Computed values

Crystal, Symmetry, Theory, Result
Zr3N2I4, P3m1, r²SCAN+rVV10, net magnetic moment μ 0.00 Bohr magnetons per atom
BaSn2P2, R-3m, r²SCAN+rVV10, crystallographic density Dx 5.30 g/cm³; energy relative to competing phases 6 meV atom⁻¹; cohesive energy 3.86 eV per atom
Ca3Pd4In4, I-43m, r²SCAN, crystallographic density Dx 6.27 g/cm³; energy relative to competing phases 111 meV atom⁻¹; cohesive energy 3.56 eV per atom; electronic density of states at the Fermi level N(EF) 0.29 per eV per atom
Y2Au2Cd, P4/mbm, "PBEsol, at 300 K with vibrations", vibrationally corrected PBEsol equilibrium volume at 300 K 22.91 Å^3/atom
Cs3AuO, R-3, r²SCAN+rVV10, formation enthalpy -0.82 eV per atom
Au2SO3, R-3, r²SCAN, volume per atom 20.1 Å^3/atom
Pb5SiO4(PO4)2, P21/m, r²SCAN+rVV10, volume per atom 14.8 Å^3/atom
GaTh2N2, P4/nmm, r²SCAN+rVV10, width of the hyperbolic energy window 0.35 eV; chroma 15; L* 70; a* 11; b* 11; minimum plasma energy over polarizations 1.78 eV
scandium chloride, P63/mcm, r²SCAN, high-frequency relative permittivity 2.89; frequency of the lowest-lying optical mode 46 cm^-1; ω_max(Γ) with LO–TO splitting 409 cm^-1; largest principal refractive index 1.86; largest principal Born effective charge of Sc 4.93 e
P2O3S2, Pnn2, r²SCAN+rVV10, formation enthalpy -1.37 eV per atom
Ba3NiO4, Immm, r²SCAN+U+rVV10, crystallographic density Dx 6.41 g/cm³; energy relative to competing phases 39 meV atom⁻¹
LuCu3Se2I2, R3m, HSE06, calculated VBM–CBM gap 1.83 eV
TiSnO4, I41md, r²SCAN, net magnetic moment μ 0.00 Bohr magnetons per atom
MoPt, Pmma, "phonons alone in r²SCAN, at 300 K", electronic mean free path ℓ at T = 300 K calculated with r²SCAN 6.7 nm
potassium tetrachloropalladate(II), P4/mmm, r²SCAN+rVV10, calculated Kane energy EP of the lowest direct interband transition 0.00 eV
Hg3Br2, C2/m, r²SCAN+D4, "m*_DOS,e 0.44 m0; minimum interband spacing to the next-higher band over near-edge electron states 1.86 eV; m*e along the lightest axis 0.11 m0; electron effective mass in the heaviest direction 0.63 m0; energy separation to the next conduction band at the CBM 2.23 eV; m*_DOS,h 1.14 m0"
sodium tin bromide, R3c, r²SCAN+rVV10, largest squared coupling factor of the thickness-shear mode 48.2 %
Zr11TiO24, P1, "r²SCAN, for one domain at 0 K", abs(d33) 2.3 pC/N
BaHfN2, P4/nmm, r²SCAN, crystallographic density Dx 7.96 g/cm³; energy relative to competing phases -115 meV atom⁻¹; cohesive energy 6.09 eV per atom
InHI2, Immm, a fit to the RPA's screening (on r²SCAN's bands), range-separation parameter 1.14 Å⁻¹
strontium hydride fluoride, F-43m, r²SCAN+rVV10, formation enthalpy -2.46 eV per atom
RbAgCdS2, P21/c, r²SCAN+rVV10, calculated VBM–CBM gap 1.15 eV
ordered K0.5Li0.5GaAs, P-6m2, r²SCAN, crystallographic density Dx 4.19 g/cm³; energy relative to competing phases 42 meV atom⁻¹; cohesive energy 2.85 eV per atom
Sc2HfN, P63/mmc, r²SCAN, crystallographic density Dx 6.72 g/cm³; energy relative to competing phases 98 meV atom⁻¹; cohesive energy 5.81 eV per atom; electronic density of states at the Fermi level N(EF) 0.86 per eV per atom